DFT results

[LDA] Ba₂Sr₄MgIn (space group P4mm, no. 99) (remark: doubtful: it includes the strain energy of another functional's geometry): BaSr₂Mg–BaSr₂In mixing energy (P4mm endmembers as reference) = -9.454 meV per atom